DFT results

1. C4H9NO4Se (space group Pc, no. 7): HSE06+BSE Eb (lowest direct exciton) 2.705 eV
2. SrMgCr2O8 (space group I-4m2, no. 119): HSE06+BSE Eb (lowest direct exciton) 2.349 eV, excitation energy of the lowest-lying bright excitonic state 2.157 eV